Formula & Case & Theory & Remark & C_Q (e²qQ/h) of ¹⁷O [MHz] \\
\hline
amorphous InGaZnO4 of low density (5.24 g/cm³) & O atom (bonded to 1 Ga and 2 Zn; 3.73 Å from the defect) at interstitial H (charge +1; as a hydroxyl; nearest metals Ga at 2.4 Å, Zn at 2.4 Å, In at 3.1 Å, Ga at 3.3 Å and Ga at 3.3 Å) & LAK on r2SCAN geometries & such values missed their lab check; a learned potential made the glass & 3.60 \\